First-principles data

## ordered Hf$_{0.5}$Zr$_{0.5}$O$_{2}$ (#7), complex formed by a Ti atom occupying a Hf lattice site and an Al atom occupying a Zr lattice site, ordered phase of the alloy, minimum-energy defect configuration at each q
HSE06 results
remark: the supercell may bias an open shell's anisotropy; a doubtful electronic state; not checked against measurements
ΔE$_{form}$ at ε$_{vol}$ = +1.5% (hydrostatic), q = -2, E$_{F}$ at VBM: 1 meV
E$_{form}$(ε$_{biax}$ = -2%) − E$_{form}$(ε$_{biax}$ = 0), (001) plane, q = -2, E$_{F}$ = E$_{V}$: -221 meV
E$_{form}$(ε$_{biax}$ = +2%) − E$_{form}$(ε$_{biax}$ = 0), (001) plane, q = -2, E$_{F}$ = E$_{V}$: -56 meV
ΔE$_{f}$ (q = -2, E$_{F}$ = E$_{VBM}$) at -1% strain under uniaxial stress along [100]: 0 meV
ΔE$_{f}$ (q = -2, E$_{F}$ = E$_{VBM}$) at +1% strain under uniaxial stress along [100]: -30 meV